According to PBE, MgCdS2 (space group R-3m) (+1.5% biaxial strain in the (0001) plane, other dimensions held) has an ε(0) of 30.6.

According to PBEsol, SnGeSi2O8 (space group C2/m) has an ε(0) of 13.2.

According to LDA, Al3PAs2 (space group I-4m2) (+0.75% uniaxial strain along [100]) has an ε(0) of 11.2.

According to PBEsol, NaHF2 (space group R-3m) has an ε(0) of 4.5.

At the PBEsol level, K2As2SnS6 (space group P-3) (on the lattice of Tl2As2SnS6) shows an ε(0) of 12.0.

According to r2SCAN, GaAlSc3N5 (space group Imm2) (+2.25% biaxial strain in the (010) plane) has an ε(0) of 62.6.

According to PBE, SiGeO4 (space group P21/c) has an ε(0) of 13.9.

According to PBE, tetragonal perovskite TiPbO3 (+1% biaxial strain in the (001) plane) has an ε(0) of 36.8. When unstrained TiPbO3 (P4mm) is measured, the static permittivity is 200 (ceramic, approximate).

According to PBEsol, ZnMg3O4 (space group Pm-3m) (+2.4% uniaxial strain along [111]) has an ε(0) of 13.6.

According to PBE+D3(BJ), CdGeBr6 (space group R3) (on the lattice of CdSnBr6) has an ε(0) of 8.2.

At the PBE level, M'-TaYO4 (-0.8% biaxial strain in the (001) plane) shows an ε(0) of 17.3.

At the PBE level, Ca6PBiCl6 (space group P4/mmm) shows an ε(0) of 15.4.

At the PBEsol level, InScY2N4 (space group R3m) (-1.5% biaxial strain in the (0001) plane) (remark: doubtful) shows an ε(0) of 50.5.

According to PBEsol, GaAl3N4 (space group P-4m2) (at 10 GPa) has an ε(0) of 8.4.

At the PBE level, ZnCa2N2 (space group I4/mmm) (remark: doubtful) shows an ε(0) of 16.1.

According to PBEsol, ilmenite-type LiAsO3 (-0.8% biaxial strain in the (0001) plane) has an ε(0) of 10.2.

According to PBE, InScN2 (space group P-3m1) (+2.4% uniaxial strain along [0001], other dimensions held) (remark: doubtful) has an ε(0) of 56.4.

At the PBEsol level, MgS (space group P63mc) shows an ε(0) of 6.7. Experimentally, MgS (rock salt, Fm-3m) has a static permittivity of 11.

According to PBE, ZnBeS2 (space group P3m1) (-1.5% biaxial strain in the (0001) plane) has an ε(0) of 8.2.

According to PBE+D3(BJ), MgH4ZnO4 (space group P2/m) (+2.4% biaxial strain in the (100) plane, other dimensions held) has an ε(0) of 8.4.

According to PBE, TiSiO4 (space group F-43m) has an ε(0) of 5.0. Experimentally, Ti0.5Si0.5O2 (alloy) has a static permittivity of 23 (sol-gel film calcined at 600 C, 0.5 kHz to 13 MHz, approximate).

According to PBE, ZrHfS4 (space group I-4m2) (remark: doubtful) has an ε(0) of 64.4.

According to PBE, BaSrO2 (space group R-3m) (-4.5% biaxial strain in the (0001) plane) (remark: doubtful) has an ε(0) of 27.8.

At the PBE level, ZnMgO2 (space group R-3m) (-2% biaxial strain in the (0001) plane) shows an ε(0) of 16.0.